Simulation summary

compound & system & functional & remark & result \\
\hline
C-for-O substitution with extra F near the interface of a-SiO$_2$ capping a-InGaZnO$_4$ (model 2) & 2.0 Å into the amorphous InGaZnO4 from interface 1 & HISS & one site in one model; one charge is only metastable; the glass itself may hold the carrier; includes a wider rearrangement of the stack; the same calculation in HSE06 missed its lab check & Fermi level above the amorphous InGaZnO$_4$ VBM at which charge states +3 and +2 have equal formation energy 4.04 eV \\
N_O + F near the interface of amorphous Al$_2$O$_3$ on amorphous InGaZnO$_4$ & 0.2 Å into the amorphous InGaZnO4 from interface 1 & HSE06 & one site in one model; one charge is only metastable; the glass itself may hold the carrier; includes a wider rearrangement of the stack; its depth differs with its charge; this method missed its lab check & Fermi level above the amorphous InGaZnO$_4$ VBM at which charge states +4 and +3 have equal formation energy 3.21 eV; Fermi level above the amorphous InGaZnO$_4$ VBM at which charge states +4 and +1 have equal formation energy 2.63 eV \\